compound	symmetry	system	functional	strain energy [meV per atom]	uniaxial stress σ (positive in tension) [GPa]
CaC2-I	I4/mmm	+1% uniaxial strain along [110]	GGA-PBEsol	0.451	1.022